compound & space group & method & result & experiment \\
\hline
Ga2Te3 & Cc & r2SCAN+rVV10 & electron density-of-states effective mass 0.54 m_e; Nc at room temperature 9.9e+18 cm^-3; energy offset of the second conduction band from the first 0.11 eV; effective mass (holes) 0.40 m_e; hole density-of-states effective mass 0.70 m_e; effective valence band density of states (300 K) 1.5e+19 cm^-3 & Ga2Te3 (α, cubic, F-43m): hole mass 0.23 m_e \\
VHfSb & #139 & DFT (r2SCAN) & Sb 5p electron count per atom (filled states) 3.7; Sb 5p-band center vs. EF (occupied states) -4.28 eV & - \\
Au4Pd5 & #12 & DFT (r2SCAN) & Bader volume averaged over Pd sites 15.1 Å^3; Bader volume averaged over Au sites 17.2 Å^3 & - \\
Cu2VO5H & #19 & r2SCAN+U & E_f -1.5 eV per atom & - \\